Simulation summary

compound, symmetry, system, method, remark, ΔE_sub [eV]
α-CuInSe₂, -, "Li_In, 1-in-10 replacement", SevenNet-0 (machine-learned potential), -, -0.57
monoclinic Sr₂MgTeO₆, C2/m, "Se_O (5-fold site), 1-in-24 replacement", HSE06, -, 5.12
triclinic ZnIn₂VO₆, P1, "F_O (site 3 of 6), 1-in-18 replacement", r2SCAN, -, -0.79
tetragonal AuCu₂Zn, I4/mmm, "Pd_Au, 1-in-8 replacement", r2SCAN+D3(BJ)-ATM, -, -0.43
TaIrSi, Pnma, "Mo substituting for Ta, 1 in 8", MACE-MPA-0 (machine-learned potential), -, 0.76
monoclinic Ba₂LaSbO₆, C2/m, "Ge_Sb, 1-in-4 replacement", HSE06, doubtful: it includes the strain energy of another functional's geometry, 2.55
Ag2GeSSe2, Cmc21, "Sb substituting for Ge, 1 in 6", PBEsol, -, 0.63
orthorhombic Mg₂LaPd, Cmcm, "Cd_Mg, 1-in-12 replacement", optB88-vdW, doubtful: it includes the strain energy of another functional's geometry, -0.18
cubic Hf₂Ru₆B, Fm3̄m, "C_B, 1-in-4 replacement", PBEsol, -, 0.22
famatinite Cu₃SbS₄, -, "Sn_Cu (site 2 of 2), 1-in-12 replacement", r2SCAN, -, 1.32
monoclinic CsSbF₄, C2, "Br_F (1-fold site), 1-in-16 replacement", r2SCAN, -, 2.45
pyrite-type PbO2, Pa-3, "Co substituting for Pb, 1 in 8", r2SCAN, "doubtful: the run may have ended in a false, metastable or unconverged electronic or spin state", 1.51
trigonal Hf₂Sn₂S₇Se, P3m1, "In_Sn (next to 6 S), 1-in-6 replacement", LDA, doubtful: it includes the strain energy of another functional's geometry, 0.81
orthorhombic MgCd₂SSe₂, Imm2, "Sb_Se, 1-in-10 replacement", LDA, doubtful: it includes the strain energy of another functional's geometry, 2.56
rhombohedral InGaAl₂O₆, R3m, "Mg_Ga, 1-in-4 replacement", r2SCAN, doubtful, 0.42
MAX-phase Ta₂GaC, -, "Ag_Ta, 1-in-16 replacement", HSE06, -, 3.42
monoclinic In₃Al₅P₆As₂, Pm, "Hf_In (site 2 of 3), 1-in-6 replacement", GAM, -, 1.02
tetragonal ZrS, P4/nmm, "N_S, 1-in-16 replacement", HSE06, doubtful: it includes the strain energy of another functional's geometry, 0.56
monoclinic In₂AlP₃, Pm, "Si_Al (site 2 of 2), 1-in-4 replacement", r2SCAN+D3(BJ)-ATM, -, 2.10
B2 NiAl, Pm-3m, "Ag substituting for Al, 1 in 16", PBEsol, -, 1.69
monoclinic ZrTiSe₄, P2/m, "Pt_Ti, 1-in-4 replacement", PET-OMat-S (machine-learned potential), doubtful: it includes the strain energy of another functional's geometry, 2.70
orthorhombic Hf₂TiNbSi₈, C222, "Ta_Hf, 1-in-8 replacement", PBEsol, -, 0.06
rhombohedral SnGe₂Si₃N₈, R3̄m, "P_N (next to 1 Ge and 3 Si), 1-in-16 replacement", BLYP+D3(BJ), doubtful: it includes the strain energy of another functional's geometry, 3.02
rhombohedral H₃Fe₂O₃Cl, R3̄m, "Cu_Fe (4-fold site), 1-in-8 replacement", r2SCAN, doubtful: the reference from which the result counts may be unsound, 0.65